* Zn₇Ba₂F₁₈ (P1̄, no. 2), mobile electrons: HSE06 + SOC highest power factor over relaxation time (300 K) 2.9 ×10¹⁰ W/(m K² s), highest power factor over relaxation time (600 K) 8.1 ×10¹⁰ W/(m K² s), highest power factor over relaxation time (900 K) 15 ×10¹⁰ W/(m K² s)
* NbY₃O₇ (C222₁, no. 20): r²SCAN energy of formation -3.64 eV per atom